Calculated properties

| Crystal | Space group | experiment | Method | Result |
|---|---|---|---|---|
| BrLuO | P4/nmm, No. 129 | - | r²SCAN+D4 | crystallographic density D_x 7.59 g cm⁻³; energy above the lowest-energy combination of other phases 16 meV/atom |
| ordered Hf0.75Ti0.25O | P-6m2, No. 187 | - | DFT (r2SCAN) | crystallographic density D_x 11.74 g cm⁻³; energy above the lowest-energy combination of other phases 423 meV/atom; cohesive energy per atom 6.86 eV per atom |
| Cu3NbTe3S | R3m | - | r²SCAN+rVV10 | crystallographic density D_x 5.95 g cm⁻³; energy above the lowest-energy combination of other phases 21 meV/atom; cohesive energy per atom 4.14 eV per atom |
| HgNiF5 | C2/c | - | r²SCAN+U | crystallographic density D_x 6.35 g cm⁻³; energy above the lowest-energy combination of other phases 16 meV/atom |
| thallium fluoride TlF3 | Pnma, No. 62 | density 8.65 g/cm³ (orthorhombic) | r²SCAN+rVV10 | crystallographic density D_x 8.89 g cm⁻³; cohesive energy per atom 3.32 eV per atom |
| Rh2Cu | P-3m1 | - | DFT (PBE) | crystallographic density D_x 11.03 g cm⁻³; energy above the lowest-energy combination of other phases 46 meV/atom; cohesive energy per atom 4.95 eV per atom; D(E_F) 1.09 per eV per atom |
| intermetallic Rb2BaPb | Fm-3m, No. 225 | - | r²SCAN+rVV10 | crystallographic density D_x 4.94 g cm⁻³; energy above the lowest-energy combination of other phases 283 meV/atom; cohesive energy per atom 1.86 eV per atom; D(E_F) 0.00 per eV per atom |
| Cl3OTa | P42/mnm, No. 136 | - | r²SCAN+rVV10 | crystallographic density D_x 4.46 g cm⁻³; energy above the lowest-energy combination of other phases -16 meV/atom; cohesive energy per atom 5.11 eV per atom |
| thallium cerium chloride Tl2CeCl6 | Fm-3m, No. 225 | - | DFT (r2SCAN) | crystallographic density D_x 4.64 g cm⁻³; cohesive energy per atom 3.56 eV per atom |
| antiperovskite Mn3AgN | Pm-3m | - | DFT (r2SCAN) | crystallographic density D_x 7.31 g cm⁻³; cohesive energy per atom 3.79 eV per atom; D(E_F) 0.249 per eV per atom |
| PbMg(CO3)2 | R-3 | - | DFT (r2SCAN) | crystallographic density D_x 5.02 g cm⁻³; energy above the lowest-energy combination of other phases -2 meV/atom; cohesive energy per atom 5.53 eV per atom |
| AcBi2NiO9Tc | P21, No. 4 | - | r²SCAN+U | crystallographic density D_x 8.15 g cm⁻³; energy above the lowest-energy combination of other phases 31 meV/atom |